Calculated properties

Within MACE-MPA-0 (machine-learned potential), monoclinic HfO2 (space group P21/c) is found to have an E − E(P42/nmc) of -46.70 meV atom⁻¹. 4H-Ge (space group P63/mmc) (+2% biaxial strain in the (0001) plane, other dimensions held) was studied in PET-OMAD-S (machine-learned potential), where its strain energy per atom equals 8.073 meV atom⁻¹ and its average in-plane normal stress (+ tensile, − compressive) equals 2.751 GPa.